First-principles data

At the HSE06 hybrid DFT level, cubic Ga1 H5 Sr1 (F-43m) shows a density of 3.551 g/cm^3, a mean NN distance of 1.931 Å, a lattice parameter along the a axis of 6.722 Å and a mean Sr-site bond distance (CN = 16) of 2.803 Å. According to r2SCAN meta-GGA, monoclinic Cd6 S1 Se1 Te4 (Cm) has a hole conductivity effective mass (directional harmonic mean) of 0.283 m_e, a maximum zone-centre phonon frequency ω_max of the modelled cell of 256.2 cm^-1 and an E_mix (ref. Cd6S5Se and Cd6Te5Se, both P31m) of 6.310 meV per atom. According to DFT (PBEsol), GaAl3P3Sb (Cm) (-3% uniaxial strain along [010]) (remark: doubtful: differences from other cells or methods may come from unequal k-meshes, smearings or other settings; without LO-TO splitting) has an ω_max(Γ) of 424 cm^-1. According to DFT (PBEsol), cubic Fe1 Lu1 O6 Sr2 (Fm-3m) (remark: not the ground state; doubtful: the gap is so narrow that the bands may be inverted) has a CBM effective mass of 0.59 m_e.